{"compound": "MgO(100) (clean surface)", "system": "surface O atom (bonded to 5 Mg, and to Al of the adsorbate; 0.3 Å above the adsorbate-free surface's top heavy atom) beside intact adsorbed AlMe2(OiPr), surface coverage 0.71 nm⁻²", "method": "r²SCAN+rVV10", "shortest O–Mg bond [Å]": 2.15, "longest O–Mg bond length [Å]": 2.41, "length of the O-Al bond to the adsorbed species [Å]": 1.83}